* clean (110)-oriented In0.5Ga0.5As surface, F atom (bonded to As of the surface) of reacted XeF2 (split into Xe (with no bond to the surface), F (on Ga) and F (on As)), areal coverage of 0.69 per square nanometer: r²SCAN on r²SCAN+rVV10 geometries (remark: the alloy is an ordered stand-in; other products may be lower) ground-state partial charge on F from Bader analysis -0.68 e, net Bader charge of the core-ionized fluorine atom, core-hole charge included 0.00 e, gain in QTAIM electron population of the adsorbate due to the core hole (exaggerates the charge transfer) 0.31
* clean hexagonal La2O3(0001), F atom (in F4S; bonded to S, and to La of the surface; F-S 1.58 Å, F-surface La 3.00 Å) of reacted SF6 (split into F4S (on La) and 2 × F (on La)), areal coverage of 0.83 per square nanometer: r²SCAN on r²SCAN+rVV10 geometries (remark: other products may be lower) ground-state partial charge on F from Bader analysis -0.67 e
* fluorinated m-HfO2(-111) slab with 18.3 F atoms per nm² of surface, surface F atom (bonded to Hf; 0.5 Å below the adsorbate-free surface's top heavy atom) beside intact adsorbed ClF3, areal coverage of 0.76 per square nanometer: r²SCAN on r²SCAN+rVV10 geometries (remark: the surface is metastable, as it has a lower form; partly dissociated, with a bond stretched by over 18%; a bond of the surface opens) ground-state partial charge on F from Bader analysis -0.68 e, net Bader charge of the core-ionized fluorine atom, core-hole charge included 0.04 e
* β-Si3N4 (0001) facet functionalized with OH at 6.0/nm² and NH at 6.0/nm², F atom (bonded to Mo; accepting 2 H bonds from N) of intact adsorbed MoF6, areal coverage of 0.67 per square nanometer: r²SCAN on r²SCAN+rVV10 geometries (remark: the surface is metastable, as it has a lower form; a bond of the surface opens) ground-state partial charge on F from Bader analysis -0.66 e